hydroxylated m-HfO2(-111) with 2.3 terminal and 2.3 bridging OH groups per nm², band of the antisymmetric In-C stretch of CH3 bonded to In (one mode per cell) at the reacting site after the step O-H* + InMe3 → O-InMe2* + CH4, 1.3 nm² surface cell / GGA-PBEsol (remark: another conformer than in r2SCAN+rVV10; the product may have lower forms) / mean internuclear distance r of the bonds taking part in the stretch 2.141 angstrom
3C-SiC (space group #216), Be(Si) center, 3C polytype, charge -1, spin 1/2, about C3v symmetry, nucleus: Si with 4 C at 1.88 to 1.89 Å, 3.47 Å from the atom with the most spin, mean of 3 alike / HSE06 hybrid DFT (remark: the isotropic part lacks core polarization) / ²⁹Si isotropic hyperfine coupling constant 3.05 MHz / axial component b of the ²⁹Si hyperfine tensor (A∥ = a + 2b) -0.34 MHz
OH-terminated α-cristobalite SiO2(101) with 4.9 single Si-OH groups per nm², band of the O-H stretch of weakly hydrogen-bonded OH bonded to Si (the higher in wavenumber of 2 such; 2 modes per cell) at the reacting site before the step O-H* + Ru(EtCp)(dmpd) → O-Ru(dmpd)* + EtCpH (dmpd = 2,4-dimethylpentadienyl), 1.6 nm² surface cell / r2SCAN+rVV10 (remark: such values missed their lab check in r2SCAN+rVV10; rough for a hydrogen-bonded group) / anharmonic frequency (Morse estimate) 3582 cm-1
In on Zr's site in amorphous Ni50Zr50, mean over sites / r2SCAN meta-GGA (remark: not checked against measurements; a learned potential made the glass; only 2 sites gave a value) / substitutional energy with respect to bulk indium and bulk zirconium -0.23 eV